First-principles data

With r2SCAN, we obtain for As$_{Ta}$ in theta-TaN (on 1 of 18 sublattice sites) a lattice constant a of 2.936 Å, a lattice constant c of 2.897 Å, a mean distance from the doped site to its 6 nearest neighbours of 2.376 Å and a change in volume per atom of 0.435 %. Calculations on a monoclinic Y$_2$OS$_2$(001) slab [P2$_1$/c] (13.4 Å slab) with HSE06 yield a surface energy of 0.8 J/m2. With r2SCAN, we obtain for orthorhombic SnCd$_3$SSe$_3$ [Fmm2] a density of states within about 0.4 eV of the Fermi level of 0.131 states/eV per atom. With r2SCAN, we obtain for Bi$_{Nb}$ (site 2 of 2) in monoclinic Nb$_6$C$_5$ (on 1 of 18 sublattice sites) a lattice constant a of 5.555 Å, a lattice constant b of 9.562 Å, a lattice constant c of 5.541 Å, a mean distance from the doped site to its 5 nearest neighbours of 2.484 Å and a change in volume per atom of 2.845 %.